| formula | symmetry | system | method | acoustic-phonon resistivity share ρ_ac/ρ for electrons (nearest 5%) [%] | n-type density-of-states effective mass from HSE06 bands [m_0] |
|---|---|---|---|---|---|
| chalcopyrite CdSnP2 | I-42d | carriers: electrons | PBEsol, with HSE06's band energies | 0.00 | 0.09 |